When a vanadium substitutional on Ge in α-PbO2-type GeO2 (space group Pbcn) (site fraction 1/8) is calculated with HSE06 hybrid DFT (remark: doubtful: it includes the strain energy of another functional's geometry), the substitutional energy is -2.57 eV.
When a Sn substitutional on Bi (SnBi) in YTl2BiS4 (space group P2/m) (site fraction 1/4) is calculated with DFT-LDA, the substitutional energy is 0.19 eV.
We ran DFT (PBEsol) on a Ga substitutional on Mo (GaMo) in scheelite-type SrMoO4 (site fraction 1/4) and found that its substitutional energy is 8.50 eV.
We ran DFT (PBEsol) on Re substituting for Mn in VMnAl2 (space group P4/mmm) (1 in 8) and found that its substitutional energy is 0.56 eV.
When K substituting for Cs (site 1 of 2) in Cs3RhF6 (space group R-3) (1 in 9) is calculated with r2SCAN meta-GGA (remark: doubtful: it relaxed to a cell whose proportions differ from the given one's by over 8%), the substitutional energy is -0.52 eV.
When a W substitutional on Sc (WSc) in Sc4TiN4 (space group I4/m) (site fraction 1/16) is calculated with SevenNet-0 (machine-learned potential), the substitutional energy is 3.37 eV.
We ran HSE06 hybrid DFT on a Sn substitutional on In (SnIn) (site 4 of 6) in Au5Ag2In6Sb2 (space group P1) (site fraction 1/12) and found that its substitutional energy is 0.30 eV.
We ran HSE06 hybrid DFT on a Zn substitutional on Pd (ZnPd) (next to 6 Hg and 3 La) in LaPdHg (space group P31m) (site fraction 1/9) and found that its substitutional energy is 0.89 eV.
When a Mg substitutional on Al (MgAl) in RuAl2 (space group I4/mmm) (site fraction 1/18) is calculated with SCAN+rVV10, the substitutional energy is 1.06 eV.
When an As substitutional on Se (AsSe) (site 3 of 4) in RbSb2Se4 (space group P-1) (site fraction 1/24) is calculated with HSE06 hybrid DFT (remark: doubtful: it includes the strain energy of another functional's geometry), the substitutional energy is 1.88 eV.
When a P substitutional on B (PB) (next to 1 B and 2 C) in YB2C (space group Pbam) (site fraction 1/16) is calculated with DFT (PBEsol), the substitutional energy is 1.25 eV.
When a Rh substitutional on Al (RhAl) in cubic double perovskite Sr2AlNbO6 (site fraction 1/4) is calculated with vdW-DF3-opt1, the substitutional energy is 6.19 eV.
We ran MACE-MPA-0 (machine-learned potential) on a Zr substitutional on Nb (ZrNb) in KNbO3 (space group Amm2) (site fraction 1/8) and found that its substitutional energy is -0.53 eV.
When a Pb substitutional on In (PbIn) (site 1 of 2) in YScInN3 (space group C2) (site fraction 1/6) is calculated with DFT-LDA (remark: doubtful: it includes the strain energy of another functional's geometry), the substitutional energy is 2.10 eV.
When Ga substituting for Si in LaRhSi (space group P213) (1 in 8) is calculated with r²SCAN+SOC (remark: doubtful: it includes the strain energy of another functional's geometry), the substitutional energy is 0.85 eV.
When an Au substitutional on Ag (AuAg) in RhAgF6 (space group R-3) (site fraction 1/4) is calculated with DFT (PBEsol), the substitutional energy is 1.33 eV.
When a Pb substitutional on Ga (PbGa) in Cu2Ga2SeTe3 (space group C2) (site fraction 1/8) is calculated with PBEsol+D3(BJ) (remark: doubtful: it includes the strain energy of another functional's geometry), the substitutional energy is 1.31 eV.
We ran HSE06 hybrid DFT on Sn substituting for Si in BaCuAlSi2 (space group I-4m2) (1 in 10) and found that its substitutional energy is 0.02 eV.
We ran PBEsol+D3(BJ) on a Se substitutional on S (SeS) (site 3 of 3) in MgLa3AlS7 (space group P63) (site fraction 1/14) (remark: doubtful: it includes the strain energy of another functional's geometry) and found that its substitutional energy is 0.68 eV.
When a Pb substitutional on Sn (PbSn) in Cu2ZnSnS4 (space group Pmn21) (site fraction 1/4) is calculated with GAM (remark: doubtful: it includes the strain energy of another functional's geometry), the substitutional energy is 1.14 eV.
When a Ti substitutional on Sc (TiSc) in a sheet of ScI3 (site fraction 1/8) is calculated with DFT (PBEsol), the substitutional energy is 2.10 eV.
We ran HSE06 hybrid DFT on a Ni substitutional on Ti (NiTi) in rock-salt TiN (space group Fm-3m) (site fraction 1/16) and found that its substitutional energy is 3.53 eV.
We ran HSE06 hybrid DFT on a Si substitutional on Ge (SiGe) (5-fold site) in La3Pd4Ge4 (space group C2/m) (site fraction 1/12) (remark: doubtful: it includes the strain energy of another functional's geometry) and found that its substitutional energy is -0.17 eV.
We ran PET-OMat-S (machine-learned potential) on a Zn substitutional on Al (ZnAl) (site 5 of 5) in CoNiCu3Al5 (space group P4mm) (site fraction 1/20) and found that its substitutional energy is 0.37 eV.